Calculations on the short-circuited Pt/o-Hf0.5Zr0.5O2/Pt heterostructure (polar Pca2_1 phase, all layers (111)-oriented) (6 cation planes thick, ordered alloy, fcc Pt strained to fit the film, abrupt single-domain model, polarization counted from cubic fluorite, polarized from bottom to top, with one O vacancy just above cation plane 5 from the bottom (by its place in the cubic fluorite), on a site that is threefold in the bulk, one per 45 Å², neutral cell, planes counted from the interface that the polarization points away from) with r²SCAN+rVV10 (remark: not checked against measurements; an electrode reconstructed; the vacancy moved to another sort of site, and these values are for that one) yield an out-of-plane polar cation–anion displacement in cation layer 1 of 0.12 Å, an out-of-plane polar cation–anion displacement in cation layer 2 of 0.16 Å, an out-of-plane polar cation–anion displacement in cation layer 3 of 0.16 Å, an out-of-plane polar cation–anion displacement in cation layer 4 of 0.16 Å, an out-of-plane polar cation–anion displacement in cation layer 5 of 0.16 Å and an out-of-plane polar cation–anion displacement in cation layer 6 of 0.30 Å.